According to r2SCAN+U, a (0 0 1)-oriented surface of monoclinic Na$_{3}$VF$_{6}$ (Na termination above F) has a magnetic moment within the atomic spheres of the uppermost V atoms of 1.51 μ_B.
According to r²SCAN, a (1 1 0)-oriented surface of Nd1 Rh1 Si2 in Cmcm, orthorhombic (Nd termination above Si) has an out-of-plane displacement of outer neodymium atoms (positive away from the slab centre) of -0.22 Å.
At the DD-RSH-CAM level, N replacing S in Cu1 In1 S1 Se1 in Cc, monoclinic shows a trap level E$_{t}$ − E$_{v}$ (0/−) of 0.94 eV and a trap depth E$_{c}$ − E$_{t}$ (0/−) of 0.44 eV.
At the r²SCAN level, Sc and V on each other's sites in zircon-type ScVO4 in I41/amd (charge: 0) (remark: ends as another defect, in which an exchanged atom lies far from the site that it was given) shows a site-exchange energy for two neighboring atoms of 4.74 eV.
At the r2SCAN with HSE06 band edges level, Sc replacing Ca in orthorhombic CaF$_{2}$ shows a number of unpaired electrons in the +1 charge state of 0.00, a number of unpaired electrons in the 0 charge state of 1, a number of unpaired electrons in the -1 charge state of 2 and a number of unpaired electrons in the -2 charge state of 1.
At the r²SCAN level, Li on Be's site next to a vacancy of O in wurtzite BeO in P63mc (remark: some electrons of Li_Be–v_O(-4) may be the host's own; Li_Be–v_O(-4) has rearranged away from the named sites; Li_Be–v_O(-4) may not be converged; v_O(-3) has rearranged away from the named sites) shows a complex binding energy (isolated defects minus complex) for (Li$_{\mathrm{Be}}$–Va$_{\mathrm{O}}$)′′′′ from Li$_{\mathrm{Be}}$′ + Va$_{\mathrm{O}}$′′′ of -1.30 eV.
According to r²SCAN, a neutral vacant O site in bismutocolumbite (BiNbO$_{4}$) (lattice site 8e, (x, y, z) = (0.08, 0.1, 0.91), at the O-rich chemical potential) has a ΔE$_{f}$ of 4.29 eV.
At the r2SCAN+rVV10 level, F2 O6 S2 Sn1 in P2$_{1}$/c, monoclinic shows an energy of exfoliation of 24.5 meV/Å^2, an E$_{exf}$ per atom of 72 meV per atom, an exfoliation energy of the unrelaxed monolayer of 34.5 meV/Å^2 and an ionisation energy I of the free-standing layer of 7.47 eV.
At the r2SCAN with HSE06 band edges level, interstitial Cu in Rb4Mg3H10 in Cmce (remark: further charges may be stable) shows a trap level E$_{t}$ − E$_{v}$ (3+/+) of 0.64 eV, a trap depth E$_{c}$ − E$_{t}$ (3+/+) of 3.83 eV, a trap level E$_{t}$ − E$_{v}$ (+/0) of 3.46 eV, a trap depth E$_{c}$ − E$_{t}$ (+/0) of 1.00 eV, a trap level E$_{t}$ − E$_{v}$ (0/−) of 3.58 eV and a trap depth E$_{c}$ − E$_{t}$ (0/−) of 0.88 eV.
According to r2SCAN+rVV10, a (1 1 8)-oriented surface of Bi3 O2 S3 in I4/mmm, tetragonal (S termination above Bi, Bi and O$_{2}$S$_{2}$) has a γ$_{surf}$ of 0.57 J/m².
According to r2SCAN with HSE06 band edges, Na replacing Sr in Br3 C1 Li1 N2 Sr2 in Fd$\bar{3}$m, cubic (remark: further charges may be stable) has a number of unpaired electrons in the 0 charge state of 1 and a number of unpaired electrons in the -1 charge state of 0.00.
According to HSE, the Nb-Sc pair (Nb$_{\mathrm{Zr}}$–Sc$_{\mathrm{Zr}}$) in m-ZrO$_{2}$ (remark: the host may rearrange around Sc_Zr(+1)) has a complex binding energy (isolated defects minus complex) for Fermi level at the host's own trapped hole's level of -0.06 eV.